SevenNet-l3i5 (machine-learned potential) predicts that Ti3NbN4 (titanium niobium nitride) [Pm-3m] has a bulk modulus of 301 GPa.

PET-OMat-S (machine-learned potential) predicts that Na2CoPbO4 (sodium cobalt lead oxide) [C2/m] has a bulk modulus of 88 GPa.

PBEsol+D3(BJ) gives zincblende ZnO a bulk modulus of 152 GPa. As measured, ZnO (P63mc) has a bulk modulus of 143.6 GPa (ultrasonics).

DFT (PBEsol) gives YN (yttrium nitride) [P63/mmc] a bulk modulus of 139 GPa.

PET-OMat-S (machine-learned potential) gives intermetallic W2IrAg [Pmm2] a bulk modulus of 258 GPa.

DFT (PBE) gives t-ZrO2 a bulk modulus of 166 GPa. When ZrO2 (phase not stated) is measured, the bulk modulus is 212 GPa.

EAM (force field) predicts that intermetallic WTa7 [P2/m] has a bulk modulus of 205 GPa.

MACE-MPA-0 (machine-learned potential) gives intermetallic Ni3Zn [Pm-3m] a bulk modulus of 162 GPa.